Within Boltzmann equation in r2SCAN, LiInRh4O8 (F-43m, no. 216) is found to have a proportion of κL due to wave-like phonon tunnelling at 300 K (Boltzmann equation, r2SCAN) of 1 %, a direction-averaged lattice contribution to the thermal conductivity at 300 K from Boltzmann transport theory at the r2SCAN level of 29.84 W m⁻¹ K⁻¹, a lattice thermal conductivity anisotropy ratio κ_max/κ_min at 300 K (BTE, r2SCAN) of 1.00, a lattice thermal conductivity along the least conductive direction at 300 K (BTE, r2SCAN) of 29.84 W m⁻¹ K⁻¹, an average relative linewidth ⟨Γ/ω⟩ at 300 K from the r2SCAN phonon Boltzmann equation of 0.7 % and a r2SCAN κph at 300 K for a crystallite size of 20 nm of 6.1 W m⁻¹ K⁻¹.
3R delafossite YCuO2 was studied in r²SCAN, where its proportion of κL due to wave-like phonon tunnelling at 300 K (Boltzmann equation, r2SCAN) equals 0.0 %, its lattice thermal conductivity anisotropy ratio κ_max/κ_min at 300 K (BTE, r2SCAN) equals 1.39, its lattice thermal conductivity along the least conductive direction at 300 K (BTE, r2SCAN) equals 17.91 W m⁻¹ K⁻¹, its average relative linewidth ⟨Γ/ω⟩ at 300 K from the r2SCAN phonon Boltzmann equation equals 1.8 %, its κL along the highest-κ direction at 300 K (r2SCAN, BTE) equals 24.94 W m⁻¹ K⁻¹ and its mean free path above which phonons carry half of the heat at 300 K (Boltzmann transport, r²SCAN) equals 133.8 nm.
Within Boltzmann equation in r2SCAN, SmThN2Br (P2/m, no. 10) is found to have a proportion of κL due to wave-like phonon tunnelling at 300 K (Boltzmann equation, r2SCAN) of 2 %, a direction-averaged lattice contribution to the thermal conductivity at 300 K from Boltzmann transport theory at the r2SCAN level of 5.94 W m⁻¹ K⁻¹, a lattice thermal conductivity anisotropy κ_max/κ_min at 300 K (r2SCAN) of 4.0, a κ_lat along the lowest-conductivity axis (T = 300 K, r²SCAN) of 2.26 W m⁻¹ K⁻¹ and a mean relative phonon linewidth at 300 K (r2SCAN) of 1.0 %.
α-aluminum phosphate was studied in Boltzmann equation in r2SCAN, where its proportion of κL due to wave-like phonon tunnelling at 300 K (Boltzmann equation, r2SCAN) equals 17 %, its lattice thermal conductivity (κxx + κyy + κzz)/3 at 300 K in r2SCAN equals 3.33 W m⁻¹ K⁻¹, its lattice thermal conductivity anisotropy ratio κ_max/κ_min at 300 K (BTE, r2SCAN) equals 1.93, its lattice thermal conductivity along the least conductive direction at 300 K (BTE, r2SCAN) equals 2.54 W m⁻¹ K⁻¹ and its average relative linewidth ⟨Γ/ω⟩ at 300 K from the r2SCAN phonon Boltzmann equation equals 2.7 %.